Computed values

Q: What does DFT-r2SCAN give for NiZnCl$_6$ [R-3]?
A: The density is 3.455 g/cm³, the mean distance to the nearest neighbour is 2.270 Å, the lattice constant a is 5.929 Å, the lattice constant c is 15.95 Å and the mean distance from the Zn site to its 6 nearest neighbours is 2.455 Å.

Q: What does DFT-HSE06 give for ErLa$_2$O$_4$Cl [P4/mmm] (remark: not the ground state)?
A: The volume is 18.3 Å³/atom.

Q: What does DFT (LDA) give for CISb [Pmmn]?
A: The hole mass (harmonic mean over directions) is 1.198 m_e.

Task: estimate the mBEEF result for Cs$_2$NaScCl$_6$ double perovskite (remark: doubtful).
Answer: hole mass (harmonic mean over directions) 2.013 m_e